DFT results

CuSnP2 (#122) by PBE => lowest optical phonon at the zone centre (negative if imaginary) 86.69 cm⁻¹
PdNi3Si4 (Pm) by MACE-MPA-0 (machine-learned potential) => energy of formation -0.50 eV per atom